Computed values

Q: What does Meep, on r²SCAN with the gap of HSE06 give for TeO3 [R-3c]?
A: The efficiency of a flat lens's zone at 532 nm is 35 %.

Q: What does Meep, on r²SCAN with the gap of HSE06 give for α-strontium metatantalate?
A: The efficiency of a flat lens's zone at 532 nm is 31.9 %.

Q: What does Meep, on r²SCAN with the gap of HSE06 give for rhombohedral BaTiO3 [R3m]?
A: The efficiency of a flat lens's zone at 532 nm is 44.5 %.

Task: estimate the Meep, on r²SCAN with the gap of HSE06 result for rubidium lithium molybdate (RbLiMoO4) [Cc].
Answer: efficiency of a flat lens's zone at 532 nm 14.4 %

Task: estimate the Meep, on r²SCAN with the gap of HSE06 result for Ba4Zr3TiO12 [P4/mmm].
Answer: efficiency of a flat lens's zone at 532 nm 35 %

Q: What does Meep, on r²SCAN with the gap of G0W0@r²SCAN give for wolframite indium tantalate [P2/c] (gap: G0W0, wavelength: 532, pitch: 239, height: 266)?
A: The efficiency of a flat lens's zone at 532 nm is 29.4 %.

Q: What does Meep, on r²SCAN with the gap of HSE06 give for GaTiTaO6 [P42nm]?
A: The efficiency of a flat lens's zone at 532 nm is 45 %.

Task: estimate the Meep, on r²SCAN with the gap of HSE06 result for Sr2CaO3 [P-3m1].
Answer: efficiency of a flat lens's zone at 532 nm 18.9 %